Ba2Mn2Sb2O (P6_3/mmc, no. 194) / r2SCAN+rVV10 / maximum phonon frequency: 600 cm-1 / highest long-wavelength LO phonon frequency ω_LO: 600 cm-1 / mean vibrational frequency: 155 cm-1 / Θ_D from the first moment of the phonon DOS: 297 K / maximum phonon gap width Δω_max: 224 cm-1 / E_ZPE: 28.8 meV per atom
wurtz-kesterite Ag2ZnSiS4 / r2SCAN (remark: signs depend on the cell's orientation) / piezoelectric tensor component e11: -0.33 C/m² / piezoelectric tensor component e12: 0.20 C/m² / piezoelectric tensor component e13: 0.20 C/m² / piezoelectric tensor component e15: 0.00 C/m² / piezoelectric tensor component e24: -0.01 C/m² / piezoelectric tensor component e26: 0.17 C/m²
TiS (P-6m2) / r2SCAN / rms vibrational amplitude of titanium along a single axis at T = 0 K: 0.038 Å / rms vibrational amplitude of sulfur along a single axis at T = 0 K: 0.043 Å
CuNiFeF6 (P4_2nm, no. 102), temp. 300 K / r2SCAN+U / 3rd-order/2nd-order force ratio in percent for thermal displacements with classical statistics: 22 / Γ_4ph as a percentage of Γ_total for heat-carrying phonons: 14 / percentage of κ_lat carried by phonon coherences: 19